r2SCAN+U run on CrInO₃ (R3̄) finished: μ0M = 0.62 T